Simulation summary

- Ca<sub>2</sub>Cu<sub>5</sub>Zn<sub>12</sub> in R-3m: r²SCAN states at the Fermi level 0.30 per eV per atom
- Ca<sub>2</sub>ZnPtO<sub>6</sub> in P2<sub>1</sub>/c: r²SCAN resistivity times mean free path along worst axis 51.1 ×10⁻¹⁶ Ω m², spin polarisation of current -97 %
- Ba<sub>2</sub>PtAmO<sub>6</sub> in C2/m: r²SCAN mean electron effective mass 4.30 electron masses
- half-Heusler HfRhSb in F-43m: r²SCAN shear modulus 70.9 GPa, Young's modulus 184 GPa, Poisson ratio 0.30, density 10.9 g/cm³, hydrostatic bulk modulus 155 GPa, universal anisotropy index 0.03
- LaMnSi<sub>2</sub> in Pnma: r²SCAN quadrupole coupling size (Mn) 21.3 MHz, highest NQR line (Mn) 6.11 MHz
- HgAs in R-3m: r2SCAN+rVV10 electron density of states mass 0.61 m_e, effective density of conduction states at 300 K 1.2e+19 per cm³, distance to the next conduction band 1.18 eV, hole mass 0.24 m_e, hole density of states mass 1.6 m_e, effective density of valence states at 300 K 5e+19 per cm³
- Fe<sub>2</sub>TaSn in Fm-3m: r²SCAN absorption of a small sphere in water (400 to 700 nm) 10 μm²/μm³, absorption of a small sphere in water (700 to 1350 nm) 4.6 μm²/μm³
- AgBiP<sub>2</sub>O<sub>7</sub> in P2<sub>1</sub>/c: r²SCAN mean electron effective mass 0.84 electron masses
- Ba2Ca2Ga3 in C2/m: r²SCAN volume 34 Å³ per atom
- Fe(NH<sub>3</sub>)<sub>2</sub>PO<sub>4</sub> in P2<sub>1</sub>/c: r2SCAN+U gap slope with pressure -2.1 meV/GPa, theoretical gap slope with log volume 0.11 eV, theoretical least direct gap slope with log volume 0.13 eV, log moment slope with log volume 0.01, hydrostatic bulk modulus 54.3 GPa
- Ge2SiF8 in C2/m: r2SCAN+rVV10 shifted to the HSE06 gap refractive index at long wavelengths 1.59, electronic permittivity 2.54, refractive index at 589 nm 1.61, birefringence at long wavelengths 0.047, birefringence at 589 nm 0.052, Abbe number 42
- VMoS<sub>4</sub> in P-6m2: r2SCAN+rVV10 log moment slope with log volume 0.68, hydrostatic bulk modulus 37.8 GPa